orthorhombic InAgSn8 (C222) (on the lattice of AgAuSn8) was studied in DFT (r2SCAN) (remark: without LO-TO splitting), where its top optical phonon equals 152 cm-1.